First-principles data

With LDA, we obtain for yttrium platinum borocarbide (space group I4/mmm) a density of states within about 0.2 eV of the Fermi level of 0.358 states/eV per atom. With r²SCAN, we obtain for AgSeO₃ (space group P2₁/m) a volume of 12.5 Å³ per atom. With LDA, we obtain for Li₃Rh₆SiGe₂ (space group Immm) a density of states within about 0.4 eV of the Fermi level of 0.267 states/eV per atom. Calculations on Ba₂Zn₂SiPb (space group P6̄m2) (under +1.5% shear between [11̄00] and [112̄0]) with r²SCAN yield a mean distance to the nearest neighbour of 2.925 Å, a shortest distance from Si to its first shell of neighbours of 2.611 Å and a longest distance from Si to its first shell of neighbours of 2.672 Å. With PET-OMat-S (machine-learned potential), we obtain for ordered SnSi₁.₅Ge₀.₅C₂ (space group R3m) (under 6 GPa pressure) a lowest optical phonon at the zone centre (negative if imaginary) of 67.08 cm⁻¹. With RPA@r2SCAN, we obtain for Sc₂CF₂ (space group P3̄m1) a formation energy of -2.62 eV per atom. Calculations on NiCuAs (space group P4/nmm) with SevenNet-l3i5 (machine-learned potential) (remark: doubtful: it relaxed to a cell whose proportions differ from the given one's by over 8%) yield a lowest optical phonon at the zone centre (negative if imaginary) of 51.99 cm⁻¹. With r²SCAN, we obtain for Ti₃NbCN₃ (space group Pmm2) a formation energy of -1.58 eV per atom. Calculations on nickel metasilicate (space group R3̄) (-1.5% uniaxial deformation along [0001]) with SCAN yield a net magnetic moment of 0.40 μB per atom. With WC, we obtain for AgSbSn₂ (space group P4/mmm) a volume of 24.3 Å³ per atom. With PBEsol, we obtain for ordered Mg₀.₂₅Zn₀.₂₅Cd₀.₅Te (space group Cm) ((010) plane strained biaxially by +1.5%) (remark: without LO-TO splitting) a highest zone-center phonon frequency of 252 cm⁻¹. Calculations on LaCu₂BiO₂Se₂ (space group P4mm) ((100) plane strained biaxially by +1.5%) with r²SCAN yield an energy relative to the unstrained cell of 3.630 meV/atom and a mean in-plane stress, positive in tension of 2.141 GPa. With HSE06, we obtain for PtAg₂ (space group I4/mmm) a density of states within about 0.2 eV of the Fermi level of 0.283 states/eV per atom and a mean Fermi velocity of 11.98 10⁵ m/s. With RPA@r2SCAN, we obtain for ScAgPb (space group F4̄3m) a formation energy of -0.27 eV per atom. With PET-OMat-S (machine-learned potential), we obtain for Ag₃TaS₃Se (space group R3m) a bulk modulus of 22 GPa. With r2SCAN+rVV10, we obtain for BiSbTe₃ (space group Cm) a hole mass (harmonic mean over directions) of 0.174 m_e. In experiments on BiSbTe3 (R-3m), the hole mass is 0.14 m_e (single crystal, cyclotron mass, p-type metallic sample, Shubnikov-de Haas oscillations).